compound & system & theory & remark & out-of-plane IR intensity per cell [km/mol] \\
\hline
silicon (001) (clean, 2x1 reconstruction) & band of the Ge-Si stretch of SiH2 bonded to Cl and Ge (one mode per cell) at the reacting site after the step SiH3Cl(g) → SiH2Cl* + H* (at neighbouring atoms of two dimers in one row (bare Si and bare Ge)), simulation cell of 2.4 nm² & rev-vdW-DF2 & not checked against measurements; the product may have lower forms & 0.1 \\
(101)-oriented alpha-cristobalite SiO2 with 4.9 Q3 Si-OH surface sites per nm² & band of the bend of OH bonded to Hf and Si (mixed with the torsion of OH bonded to B; the lower in wavenumber of 2 such; one mode per cell) at the reacting site after the step B-O-H* + Hf(NMe2)4 → B-O-Hf(NMe2)3* + HNMe2 (earlier: BCl3 binds at O-H and loses Cl as HCl, then H2O replaces the grafted group's Cl with OH, releasing HCl (twice)), simulation cell of 1.6 nm² & rev-vdW-DF2 & not checked against measurements; the product may have lower forms; less sure, as it couples to atoms that were held & 30 \\